When a substitutional molybdenum impurity at the titanium site (MoTi) in cubic ordered Zr0.75Ti0.25N (Pm-3m, no. 221) (1 in every 4 substituted) is calculated with MACE-MPA-0 (machine-learned potential), the substitution energy is 2.4 eV. When a two-dimensional crystal of trigonal Hf1 Se6 Zr2 (P-31m, no. 162) (1 layer thick) is calculated with DFT-LDA, the calculated minimum direct band gap is 1.138 eV. When orthorhombic Ca3NAs is calculated with HSE06@PBE, the calculated VBM–CBM gap is 1.9 eV. When a two-dimensional crystal of monoclinic Ni1 P1 S4 (C2/m, no. 12) (1 layer thick) is calculated with r2SCAN+rVV10 (remark: doubtful: differences from other cells or methods may come from unequal k-meshes, smearings or other settings), the DOS spin polarization near EF is 99.85 %. When neutral antisite gallium on the aluminum sublattice (GaAl) in rhombohedral Al1 As2 Ga3 P2 (R3m, no. 160) (vs. pure elements, 32 atoms/cell) is calculated with MS2 (remark: doubtful: it includes the strain energy of another functional's geometry), the energy of formation is 0.5 eV. We ran r2SCAN meta-GGA on AlB2-type TiB2 (P6/mmm) and found that its unit cell dimension a is 3.028 Å and its c-axis lattice parameter is 3.227 Å. Experiment gives it a = 3.032, c = 3.222 Å (hexagonal). We ran r2SCAN meta-GGA on the (110) surface of PtNiCuAl3 (P4mm) (6.3 Å film) and found that its density of states within about 0.2 eV of the Fermi energy is 0.357 states/eV per atom. We ran r2SCAN+rVV10 on Be substituting for Li in LiCr3O8 (Pnnm) (1 in 4) (remark: not the ground state; doubtful: it includes the strain energy of another functional's geometry) and found that its substitution energy is 0.2 eV. When a neutral single vacancy (VC) in body-centered tetragonal C (vs. pure elements, 32 atoms/cell) is calculated with DFT (PBE) (remark: doubtful: it includes the strain energy of another functional's geometry), the energy of formation is 6.0 eV. In experiments on C (graphite, P63/mmc), the vacancy formation energy is 7 eV (for C). When Pb substituting for Al in Ga4Al2P5N (C2) (1 in 6) is calculated with rev-vdW-DF2 (remark: doubtful: it includes the strain energy of another functional's geometry), the substitution energy is 3.0 eV. When the (100) surface of CsCNS (Pnma) (7.9 Å film) is calculated with PBE0@PBE, the calculated VBM–CBM gap is 5.8 eV. When a (010) slab of orthorhombic C3 Ta2 V1 (Immm, no. 71) (8.7 Å thin film) is calculated with DFT (PBEsol) (remark: doubtful), the density of states within about 0.2 eV of the Fermi energy is 0.381 states/eV per atom. We ran PBE+D3 on a (10-10) slab of rhombohedral Ca1 Mg1 S2 (R-3m, no. 166) (4.5 Å thin film) (remark: doubtful: it includes the strain energy of another functional's geometry) and found that its E_surf is 0.9 J m⁻². We ran DFT-LDA on the (0001) surface of D019 MoCo3 (P63/mmc) (8.2 Å film) and found that its magnetic moment per atom is 0.3 Bohr magnetons per atom. When monoclinic Ge1 N8 Si2 Zr3 (C2, no. 5) is calculated with PBE0@PBE, the calculated VBM–CBM gap is 3.6 eV. When a substitutional zirconium impurity at the scandium site (ZrSc) in hexagonal Os2 Sc1 (P6_3/mmc, no. 194) (x_Zr = 25%) is calculated with DFT-LDA, the density of states within about 0.4 eV of the Fermi energy is 0.923 states/eV per atom.